Calculations on EuIrAl4Si2 (space group P4/mmm) with N12 yield a density of states within about 0.4 eV of the Fermi energy of 0.490 states/eV per atom, a spin polarization near the Fermi level of 48.03 % and a largest on-site spin moment of 6.552 Bohr magnetons.
With PBEsol, we obtain for the 1T-Li₂NiO₂(0001) surface (14.8 Å thick layer) an ionization energy of 2.34 eV.
With HSEsol, we obtain for Zr3Fe (space group Cmcm) a density of states within about 0.2 eV of the Fermi energy of 0.907 states/eV per atom.
With HSE06, we obtain for a Se_{P} center (site 3 of 3) in In₂NP (space group Cm) (substitution level 1/9) an energy of substitution of -0.44 eV.
Calculations on a P_{V} center in Y₂VO₅ (space group C2/c) (substitution level 1/4) with HSE06 (remark: doubtful) yield a calculated widest gap in the density of states around E_F of 1.456 eV.
With MACE-MPA-0 (machine-learned potential), we obtain for HfTaMn2 (space group P4/mmm) a V/N of 15.0 Å³/atom.
Calculations on LaUAs₂ (space group P4/mmm) with MGGAC yield a density of states within about 0.2 eV of the Fermi energy of 0.676 states/eV per atom, an average Fermi velocity of 2.326 10⁵ m/s, a spin polarization near the Fermi level of 71.54 % and a largest on-site spin moment of 2.486 Bohr magnetons.
Calculations on the Tb₂O₂Te(101) surface (space group I4/mmm) (3.7 Å thick layer) with HSE06 yield a magnetic moment per atom of 2.40 μ_B/atom.